Calculated properties

According to HSE06 on r2SCAN+rVV10 geometries, a vacuum-separated ZrO₂ (101) slab containing 5 cation planes and constructed from the nonpolar orthorhombic structure (space group Pbcn) (indexed with a = 5.0 Å, b = 5.6 Å, c = 5.2 Å, no adsorbates) (remark: this method missed its lab check; the Pbcn crystal isn't quite a minimum; it may have no barrier to the lower form; only metastable; the k-mesh can miss a band edge) has an ionisation energy (from the bulk band edge, face with the higher vacuum level) of 7.26 eV and an ionisation energy (from the bulk band edge, face with the lower vacuum level) of 6.85 eV.
According to r2SCAN+rVV10, a free-standing (110) film of 2 cation layers cut from tetragonal (P42/nmc) HfO2 (indexed on a 3.6 × 3.6 × 5.2 Å cell, in-plane lattice relaxed, with areas as cut, bare) (remark: not checked against measurements; the film left that phase as it relaxed, and what it became depends on the search; the k-mesh can miss a band edge) has an ionisation energy (mean of both faces) of 8.75 eV, an electron affinity (mean of both faces) of 3.15 eV and a calculated band gap (counting any surface states) of 5.60 eV.
According to one-shot HSE06 on r2SCAN+rVV10 orbitals and geometries, a free-standing (001) film of 6 cation layers cut from antipolar orthorhombic (Pbca) Hf0.5Zr0.5O2 (indexed on a 10.0 × 5.2 × 5.1 Å cell, Hf and Zr in alternate planes, bare, doped with 2 Y for Hf and 1 O vacancy per 53 Å² cell, dopants in the second cation layer) (remark: not checked against measurements; includes a lasting rearrangement of the host; the k-mesh can miss a band edge) has an ionisation energy (face near the dopants) of 8.60 eV, an ionisation energy (far face) of 7.49 eV, an electron affinity (face near the dopants) of 3.84 eV, an electron affinity (far face) of 2.72 eV and a calculated band gap (counting any surface states) of 4.77 eV.
At the one-shot HSE06 on r2SCAN+rVV10 orbitals and geometries level, a freestanding anatase-phase (I41/amd) TiO₂ nanosheet with (101) faces and 6 cation layers (2×1 cell, bare, doped with 2 N for O and 1 O vacancy per 39 Å² cell, dopants in the middle layers) (remark: not checked against measurements; the k-mesh can miss a band edge) shows an ionisation energy (face with the higher vacuum level) of 7.73 eV and an ionisation energy (face with the lower vacuum level) of 7.67 eV.
According to one-shot HSE06 on r2SCAN+rVV10 orbitals and geometries, a free-standing (100) slab of tetragonal (P42/nmc) Hf₀.₅Zr₀.₅O₂ with 12 cation layers (indices in the a, b, c = 3.6, 3.6, 5.2 Å setting, Hf/Zr alternating plane by plane, adsorbate-free) (remark: not checked against measurements; the k-mesh can miss a band edge) has an ionisation energy (mean of both faces) of 6.65 eV, an electron affinity (mean of both faces) of 1.48 eV and a calculated band gap (counting any surface states) of 5.17 eV.